Simulation summary

[r²SCAN+rVV10//rev-vdW-DF2] OH* → H* + O* on Al/Rh-terminated RhAl(110) (remark: the same calculation in rev-vdW-DF2 missed its lab check): Ea from the adsorbed reactant = 0.89 eV
[LDA on r²SCAN+rVV10 geometries] 180-degree domain wall lying in (010) in ferroelectric Pca21 HfO2, with the tetragonal pattern reversed and the polar layers in register, which is locally Pbca, strained across the polar axis by -1.5% along a and 0% along b (remark: not checked against measurements): domain wall energy per unit area = -47.4 mJ/m², barrier for the whole wall to move one step with oxygen crossing the cation plane = 255.6 mJ/m²
[harmonic transition-state theory on RPBE//rev-vdW-DF2] bond scission in SiClF3* yielding SiF3* + Cl* on hexagonal MoSi2(10-11) terminated by Si atoms (remark: the reactant is unbound in this method, so this means little): log10(kf/s⁻¹) at 200 °C = 1.9, log10(kf/s⁻¹) at 300 °C = 3.7, log10(kf/s⁻¹) at 400 °C = 4.9
[harmonic transition-state theory on rev-vdW-DF2] the reaction AlCl2* → AlCl* + Cl* on Ni(111) (remark: this method missed its lab check on barriers): log10(kf/s⁻¹) at 200 °C = 11.3, log10(kf/s⁻¹) at 300 °C = 11.5, log10(kf/s⁻¹) at 400 °C = 11.6, log10(k_rev/s⁻¹) at 300 °C, per site at unit coverages = 9.7
[detailed balance with unit sticking on r²SCAN+rVV10//rev-vdW-DF2] SiH3CH2CHCH2 adsorption on Ni-terminated δ-Ni2Si(100), axes ordered b < a < c (remark: the same calculation in rev-vdW-DF2 missed its lab check on binding energies): log10 of the desorption rate constant in s⁻¹ at 200 °C = -14.4, log10 of the desorption rate constant in s⁻¹ at 300 °C = -8.5, log10 of the desorption rate constant in s⁻¹ at 400 °C = -4.5
[TASK] Si substituting for C close to the interface of SiO2 with the polar 4H-SiC surfaces, depth 5.8 Å in 4H-SiC from interface 2, C-face (000-1) 4H-SiC/SiO2, 4-fold Si-coordinated site (remark: one site in one model; the same calculation in HSE06 missed its lab check): Fermi level above the 4H-SiC VBM at which charge states +1 and 0 have equal formation energy = 0.14 eV
[ωB97M-V//ωB97X-D3(BJ)] gas-phase dissociative ionization e⁻ + AlCl(OiPr) → AlCl⁺ + OiPr + 2 e⁻ (remark: not checked against measurements): 0 K thermochemical threshold energy = 11.95 eV
[r²SCAN with semicore states] amorphous In-Ga-Zn-O (In:Ga:Zn = 5:1:3), O atom (bonded to 3 In and 1 Zn at 1.96 to 2.41 Å), no defects, quench #4 (remark: such values missed their lab check; a learned potential made the glass): ¹⁷O C_Q = 2.93 MHz
[ωB97M-V/SMD//B3LYP-D4] aqueous cleavage of the Ge-O bond of GeH2(GeH3)-OH (a cluster model of germanium) by HF with H3O⁺, 3 extra explicit H2O, [preassociated etchant] = 1 M, associative mechanism (remark: this method missed its lab check; the change with temperature is unreliable; rough, as its top isn't a saddle): maximum Gibbs energy rise from the reactants or any minimum to a later transition state at 80 °C = 23.8 kJ mol⁻¹, log10 of the reaction rate per bond in 1/s from the Eyring equation at 80 °C with the preassociated etchant complex at 1 M = 9.3
[ωB97M-V//ωB97X-D3(BJ)] gas-phase dissociation IrCp(cod) → IrCp + cod, cod: 1,5-cyclooctadiene (remark: not checked against measurements): bond cleavage energy at 0 K = 5.14 eV
[LDA] monoclinic (P21/c) Hf0.5Zr0.5O2 with Lu on 6.25% of the cation sites and compensating vacancies on 1.56% of the O sites, clamped to the polar phase's (111) plane at +2% biaxial strain, in its own lowest orientation, one quasi-random Hf15Zr15Lu2O63 cell (remark: not checked against measurements): mean strain-clamped static permittivity, electronic plus ionic = 19.2, clamped out-of-plane static dielectric constant, long axis tilted ~55° and 2-fold axis ~55° from the film normal, the normal lying within the obtuse angle = 19.5, direction-averaged optical permittivity = 5.23, smallest principal value of εr^S (static) = 16.4, intermediate principal static dielectric constant at constant strain = 20.2, highest principal component of the static clamped-strain permittivity = 21.0
[ωB97M-V/SMD//B3LYP-D4] aqueous cleavage of the Si-H bond of Si(SiH3)3-H (a cluster model of silicon) by HF with acetic acid, 3 extra explicit H2O, [preassociated etchant] = 1 M, direct route, no adduct (remark: this method missed its lab check): gas-phase electronic term ΔE‡_gas of the Gibbs energy of activation at 25 °C = 62.6 kJ mol⁻¹, continuum solvation contribution to the Gibbs energy of activation at 25 °C = -20.0 kJ mol⁻¹, ZPE part of the Gibbs barrier (25 °C) = -7.1 kJ mol⁻¹, thermal enthalpy contribution to the Gibbs free energy of activation at 25 °C = 1.6 kJ mol⁻¹, entropic barrier −TΔS‡ at 25 °C = 52.2 kJ mol⁻¹
[ωB97M-V//ωB97X-D3(BJ)] CClBr + F⁺ + 2e⁻ channel in the electron ionization of gas-phase CFClBr (remark: not checked against measurements): 0 K thermochemical threshold energy = 21.62 eV
[RPBE on rescaled r²SCAN geometries] PtAl (space group P2_13, #198), unsupported 0.84-nm-thick nanosheet with (111) faces, made, thickness: 12 atomic layers, surfaces: nonequivalent, top termination: Pt, cut 0.87 Å above the next Al layer (remark: this method missed its lab check on elements' work functions): work function Φ averaged over both faces = 4.53 eV
[r²SCAN with a full core hole] amorphous InGaO_x (In/Ga = 1/1), O atom (neighbours Ga at 1.90 Å (which has 5 O), Ga at 2.01 Å (5 O), Ga at 2.07 Å (5 O), In at 2.26 Å (6 O)), melt-quench model no. 1, without defects, 1 eV smearing, energy calibration from the experimental ZnO peak position (remark: such values missed their lab check; a learned potential made the glass): O K-edge XANES peak energy (peak 5 of 5) = 544.3 eV
[LAK on r²SCAN geometries] amorphous InGaZnO4 of low density (5.24 g/cm³), 96 O atoms, defect-free, quenched sample 2 (remark: such values missed their lab check; a learned potential made the glass): avg. ¹⁷O QCC magnitude (C_Q, all sites) = 3.59 MHz, site-averaged magnitude of the ¹⁷O NMR quadrupolar coupling C_Q (55 sites with 3 metal atoms in the first coordination shell) = 4.35 MHz, site-averaged magnitude of the ¹⁷O NMR quadrupolar coupling C_Q (41 sites with 4 metal atoms in the first coordination shell) = 2.57 MHz
[r²SCAN-D4//PBE0-D3(BJ)] the gas-phase reaction SeH → Se + H: BDE at 298 K = 317.5 kJ mol⁻¹
[CCSD(T)//ωB97X-D3(BJ)] gas-phase CFCl⁺ production via e⁻ + C2F3Cl → CFCl⁺ + CF2 + 2e⁻, parent molecule: chlorotrifluoroethylene: 0 K thermochemical threshold energy = 13.60 eV
[r²SCAN+rVV10] polar orthorhombic (Pca21) HfO2 with Te on 12.5% of the cation sites, stress-free, one quasi-random Hf28Te4O64 cell, uniform polarization reversal through the tetragonal structure (remark: this method missed its lab check; the tetragonal structure is distorted; real films switch at far lower fields): intrinsic switching field from the maximum slope of the energy path, forward = 34.8 MV/cm, intrinsic Ec from the steepest slope of the path (backward) = 23.3 MV/cm
[transition-state theory on optB88-vdW//r²SCAN+rVV10] bare Cu(111), reaction [C5H7O2]* + Ru(dmbd)(CO)3 → [C5H7O2]Ru(dmbd)(CO)2* + CO (Ru(dmbd)(CO)3 = tricarbonyl(2,3-dimethylbutadiene)ruthenium) at a full inhibitor layer of acetylacetone (enol) (bound by Hacac → C5H7O2* + ½ H2; 2.7 per nm²), 1.48 nm² cell, gas at 10 Pa (remark: not checked against measurements; with estimated vibrations): log10 of the net rate per site in s⁻¹ at 150 °C, ignoring competing reactions = -19.4, log10 of the net rate per site in s⁻¹ at 250 °C, ignoring competing reactions = -16.4, log10 of the net rate per site in s⁻¹ at 350 °C, ignoring competing reactions = -14.3
[r²SCAN+rVV10//rev-vdW-DF2] Ru(CH2CHCHCH2)(CO) adsorbed on Ru(0001) (remark: the same calculation in rev-vdW-DF2 missed its lab check): formation energy (reference phases: Ru(s), CH4(g), H2O(g), H2(g)) = 4.75 eV
[r²SCAN] Ir-site Cl at the commensurate IrAl(110)/TaN(0001) heterointerface, with TaN in the WC structure type and Ta-terminated, solute at an Ir site, 0.6 Å from the interface plane, 1.14 nm² of interface per solute atom, matching 9:16 surface unit cells, rotated 5.9°, TaN at -0.4% and -4.2% strain (remark: not checked against measurements; an idealized interface, with no sites tried inside the TaN): segregation energy E_seg (zero: solute substituting in bulk IrAl, negative: bound) = -1.69 eV
[HSE06-D3(BJ)//r²SCAN+rVV10] clean Si(001)-2×1 with a single As atom at the nearest non-bonded equivalent surface site, reaction PH3(g) → PH2* + H* (dissociative adsorption) at the two atoms of one dimer (bare Si and bare Si), 2.36 nm² supercell (remark: r2SCAN+rVV10 missed its lab check on barriers; the adsorbed state is at another site): activation energy from the adsorbed state = 0.82 eV
[r²SCAN+rVV10] β-Si3N4(0001) with 6.0 OH and 6.0 NH per nm², carrying the product of O-H* + Ru(tmm)(CO)3 → O-Ru(CO)3(tmm·H)*, reaction Ru(CO)3(tmm·H)* + H2 → RuH(CO)3* + tmm·H2, surface cell area 1.50 nm² (remark: the slab has a lower form): Ru-H distance of the bond formed in the reaction, in the product geometry = 1.62 Å
[ωB97M-V//ωB97X-D3(BJ)] reactant complex of the gas-phase abstraction Cu(iPr-amd) + OH → Cu(CH3CH(CH3)NC(CH2)NCH(CH3)CH3) + H2O, doublet; iPr-amd: N,N'-diisopropylacetamidinate (remark: not checked against measurements): ΔH(298 K) relative to separated reactants = -281.1 kJ mol⁻¹
[DD-PBE0 + transition-state theory with r²SCAN prefactors] V_O-2H complex in a-GaZnO with Ga:Zn = 1:1, mean of the values at the individual sites (remark: a learned potential made the glass; not checked against measurements): log10(Γ/s⁻¹) of the minimum-barrier 2 H(metal) → H(metal) + hydroxyl transition, q = 0, T = 100 °C = -7.6, log10(Γ/s⁻¹) of the minimum-barrier 2 H(metal) → H(metal) + hydroxyl transition, q = 0, T = 250 °C = -1.7, log10(Γ/s⁻¹) of the minimum-barrier 2 H(metal) → H(metal) + hydroxyl transition, q = 0, T = 400 °C = 1.6
[PBEsol+SOC + Landauer transport] the (413) twin boundary in C11b WSi2 (remark: the same calculation in r2SCAN missed its lab check on pure metals' clean boundaries; sensitive to the cell, as the crystal has few channels): AR = 26.9 fΩ m², average probability of electron reflection = 79.6 %, conductance per area from the Landauer formula = 0.02960 ×10¹⁵ S/m²
[r²SCAN+rVV10] Pr-substituted m-phase HfO2 (P21/c) with a Pr cation fraction of 6.25% and a compensating O-vacancy fraction of 1.56%, relaxed lattice parameters and positions (zero stress), one Hf30Pr2O63 SQS, no configurational averaging: effective coordination number (ECN) of Pr = 6.2, mean bond length around Pr = 2.328 Å, effective coordination number (ECN) of Hf = 6.6, mean bond length around Hf = 2.126 Å, effective coordination number (ECN) of O = 3.4, mean bond length around O = 2.133 Å
[ωB97X-D3(BJ)] gaseous SiH3(OCH2CF3), name: (2,2,2-trifluoroethoxy)silane: silicon–hydrogen distance (centre to ligand) = 1.480 Å, interatomic distance d(Si-O) = 1.658 Å, narrowest H–Si–H angle = 110 degrees, largest ∠H–Si–H = 111 degrees, smallest angle between Si–H and Si–O bonds at the same Si atom = 106 degrees, largest hydrogen–silicon–oxygen bond angle = 112 degrees
[BEEF-vdW on rescaled rev-vdW-DF2 geometries] subsurface interstitial C under the Si-terminated NbSi2(10-12) surface, 1.0 C atoms/nm², most stable site up to 2.15 Å deep (remark: the same calculation in rev-vdW-DF2 missed its lab check on pure metals; a host atom moved far off its site): carbon absorption energy from CH4 gas with release of 2 H2 to the gas phase (positive = endothermic) = 2.46 eV, energy relative to adsorbed C = 0.58 eV
[r²SCAN-D4//ωB97X-D3(BJ)] gas-phase ion-pair process e⁻ + Ga(OH)3 → Ga(OH)2⁺ + OH⁻ + e⁻ (remark: not checked against measurements): 0 K thermochemical threshold energy = 10.44 eV
[PBE0-D3(BJ) on r²SCAN+rVV10 geometries] amorphous SiCN:H dielectric whose H atomic fraction is 21% (represented by Si46N32C26H28), reaction Si-C + H2O → Si-OH + H-C of one molecule with one Si-C bond, at one 1.92 Å bond picked for a low transition state, with the attacked Si bonded to 1 H, 1 N and 2 C, and the leaving C to 1 H and 3 Si at angles of 97°, 112° and 133° to the bond (remark: not checked against measurements; the glass is a bond-switching model; this glass's gap and easiest reactions may be those of defects): pre-reaction complex (PRC) formation energy from the free gas molecule and the empty glass host = -0.53 eV